First-principles data

According to HISS, a Si dangling bond (backed by two Si and one Ge, a centre of the Pb family) near the interface of SiO₂ on Si₀.₇₅Ge₀.₂₅(001) pseudomorphic to Si (0.9 Å into the Si0.75Ge0.25 from interface 1, total charge 0, reaction: Si-H + H2S → Si-SH + H2) (remark: one path at one site in one model; not checked against measurements) has a transition state (TS) energy with the non-interacting neutral passivated defect and H₂S gas molecule as the reference of 2.38 eV. According to RPBE, •Si≡(Ge,O,Si) dangling bond near the interface of the HfO₂/SiO₂/Si₀.₇₅Ge₀.₂₅(001) stack with the Si₀.₇₅Ge₀.₂₅ strained to Si (0.6 Å into the Si0.75Ge0.25 from interface 1, the upper (001) face of Si0.75Ge0.25 against SiO2, total charge 0, reaction: Si-H + H2S → Si-SH + H2) (remark: one path at one site in one model; an end point may not be fully relaxed; not checked against measurements) has a transition state (TS) energy with the non-interacting neutral passivated defect and H₂S gas molecule as the reference of 3.41 eV.